Task: estimate the DFT-HSE06 result for a substitutional N impurity at the As site neighboring a substitutional S impurity at the As site in zinc-blende AsGa (F-43m) (charge 0, spin 1/2, about Cs symmetry, nucleus: Ga with 1 S at 2.42 Å and 3 As at 2.44 to 2.45 Å, 4.46 Å from the atom with the most spin) (remark: this charge is never the stable one; probably depends on the cell's size).
Answer: local spin population from Voronoi analysis 0.029 electrons, atomic s spin population ρ_s (PAW sphere) 0.011 electrons, integrated p spin density inside the atomic PAW sphere 0.012 electrons and d-orbital spin population in the atom's PAW sphere 0.002 electrons